Computed values

crystal; symmetry; case; method; electron effective mass m* [m_0]
Ga3PAs2; #44; -; PBE+D4; 0.04
α-Ga4GeO8; #12; under an applied pressure of 12 GPa; BLYP; 0.26